DFT results

Formula; Symmetry; System; Theory; Remark; Result
tetragonal CuBa₄NaC₂O₁₀; I4̄2m; at a pressure of 6 GPa; r2SCAN; -; "lowest zone-center optical phonon frequency (negative if imaginary) 36.65 cm^-1; average high-frequency dielectric constant 3.594; zero-frequency electronic refractive index (directional average) 1.896; refractive index difference n_e − n_o -0.060"
trigonal Sn₃Se₄Te₂; P3̄m1; -; rVV10; without LO-TO splitting; top zone-centre optical mode 206 cm^-1
RbAuC2; P4/mmm; -4.5% uniaxial strain along [001], other dimensions held; HSE06; -; calculated lowest direct band-gap energy E_dir 2.647 eV
rhombohedral CuF₃; R3̄c; +2.4% biaxial (101̄0) strain at constant perpendicular cell length; PBEsol; -; "strain energy per atom 5.094 meV atom⁻¹; average in-plane stress (σ_xx + σ_yy)/2 (tensile > 0) 2.765 GPa"